Calculated properties

## ordered Hf0.25Ti0.75Zn (I4/mmm)
MACE-MPA-0 (machine-learned potential) results
volume: 16 Å³/atom